LiNH2SO3 (Pca21) by DFT (r2SCAN) → shortest N–H distance 1.02 Å, shortest S–O distance 1.45 Å, shortest Li–O distance 1.88 Å
SrFeRhGe2 (I-4m2) by DFT (r2SCAN) → shortest Fe–Ge distance 2.45 Å, shortest Rh–Ge distance 2.45 Å, shortest Sr–Ge distance 3.26 Å
Sr2Rh5B4 (Fmmm) by DFT (r2SCAN) → shortest Rh–B distance 2.13 Å, shortest Sr–B distance 3.06 Å
tetragonal Y<sub>3</sub>AgZn<sub>2</sub> (P4/mmm) by DFT (r2SCAN) → shortest Y–Zn distance 3.07 Å, shortest Y–Ag distance 3.14 Å